Calculated properties

Al$_{2}$SeS (No. 160), sheet, 4-layer by PBEsol+D3 → calculated bandgap 1.16 eV
epsilon-TaN (No. 189), (10-10)-oriented surface, 15.1 Å slab by DFT (PBEsol) → calculated bandgap 0.00 eV; vs measured: bulk TaN (ε, hexagonal, P-62m): band gap = 0 eV (a metal, no gap)